Calculated properties

BaAu in R-3m by DFT-HSE06 -> bulk modulus B0 19 GPa
KAgAu₂Se₂ in C2/m by PET-OMat-S (machine-learned potential) -> bulk modulus B0 11 GPa